DFT (r2SCAN) predicts that stannite Cu2CdSnS4 (I-42m) has a volume of 21 Å^3/atom. MACE-MPA-0 (machine-learned potential) gives LaPbAlHfO6 (F-43m) an E_f of -3.0 eV atom⁻¹. DFT (LDA) gives Fe3Pt2Mn3 (#115) (remark: not the ground state) a net magnetization of 1.9 μB per atom. hybrid DFT (HSE06) predicts that iron phosphorus trisulfide (FePS3) (#12) (ε_biax = +1.2% in the (001) plane) (remark: not the ground state) has a net magnetization of 0.0 μB per atom. HSE06@PBE predicts that Tl3AsS3 (#160) (ε_biax = -2% in the (11-20) plane) has a calculated energy gap of 1.3 eV. SCAN predicts that RuNiAl3 (#107) (remark: doubtful: it includes the strain energy of another functional's geometry) has an E_f of -0.7 eV atom⁻¹. MS2 gives SnPb9Si6 (#156) (remark: doubtful: it includes the strain energy of another functional's geometry) an E_f of 0.5 eV atom⁻¹. DFT (r2SCAN) predicts that Pb2Mn2Si2O9 (#20) has a net magnetization of 0.5 μB per atom. DFT (LDA) predicts that Mg6CdZnO8 (Cmmm) has a unit cell dimension a of 6.022 Å, a unit-cell edge length b of 17.06 Å, a length of lattice vector c of 2.998 Å, a mass density of 4.869 g/cm3 and a mean distance to the closest neighbouring atom of 2.065 Å. SevenNet-l3i5 (machine-learned potential) predicts that Ti3AlN (#221) (+3% axial strain in the [110] direction) has a lowest zone-centre optic mode frequency (negative when imaginary) of 143.8 1/cm. r2SCAN+rVV10 gives L11 NiCu (at a pressure of 1.5 GPa) an average electron speed at the Fermi level of 4.001 10⁵ m/s and a max. atomic spin moment ms of 0.277 Bohr magnetons. DFT (PBEsol) gives ordered Ba0.5Sr0.5ZrO3 (#123) (constrained to the BaSrTi2O6 lattice) a mean distance to the closest neighbouring atom of 2.118 Å and a mean bond length between the Zr site and its 6 nearest neighbours of 1.965 Å. DFT (r2SCAN) gives GaBN2 (#115) an incompressibility of 268 GPa. rev-vdW-DF2 gives hexagonal copper monoselenide an E_f of -0.1 eV atom⁻¹. Experimentally, it has a formation enthalpy of -39.5 kJ/mol (α, 298.15 K, direct synthesis calorimetry). PET-OMAD-S (machine-learned potential) gives TaVN2 (#123) (at a pressure of 10 GPa) a volume of 9 Å^3/atom. HSE06@PBE gives KCaCO3F (#187) (ε_biax = -2% in the (0001) plane) a calculated Eg (direct) of 6.230 eV.